RPBE-D3//r2SCAN+rVV10 gives HNMe2 adsorbed on chlorinated α-Al2O3(0001), with 5.1 terminal Cl and 5.1 bridging OH per nm² (coverage 0.73 per nm², intact) (remark: not checked against measurements; distant slab atoms move, so it may depend on the cell's size; at best metastable, as a reacted form is lower in r2SCAN+rVV10) an adsorption energy E_ads (negative = exothermic) of -0.94 eV.
RPBE gives O at the Σ3(112)[1-10] symmetric tilt GB in fcc Ir (solute coverage 1.38 atoms/nm²) (remark: the same calculation in r2SCAN missed its lab check) a solute segregation energy from its most stable site in bulk Ir to the most favourable segregation site (negative for exothermic segregation) of -0.58 eV.